DFT results

We ran HSE06 on near-interface Ga vacancy in a pseudomorphic Al0.5Ga0.5N/GaN(0001) heterostructure (6.2 Å into the GaN from interface 1, the Ga face, (0001), of GaN against Al0.5Ga0.5N, at a site bonded to 4 N) (remark: one site in one model; the defect moves or rebonds away from this site; this method missed its lab check) and found that its energy of the +3/0 transition level relative to the valence-band edge of Al0.5Ga0.5N is 1.33 eV and its E_CBM(Al0.5Ga0.5N) − ε(+3/0) is 2.82 eV.